Calculated properties

1. bare Mo(110) surface, ordered monolayer of the carboxylic acid C8H8O2 (R-COOH → RCOO* + ½ H2, R = benzyl), molecular coverage 4.77 nm⁻², 2 per periodic cell: rev-vdW-DF2 (remark: a carboxylate has bent over, and binds through its carbon too) mean number of bonds to the surface 6 per molecule, mean bond length from the molecule's O to the surface's Mo 2.18 Å, mean bond length from the molecule's C to the surface's Mo 2.44 Å